DFT results

CoCuInBi (space group Pmn21) by r2SCAN+rVV10 → DOS within ~0.4 eV of E_F 0.590 states/eV per atom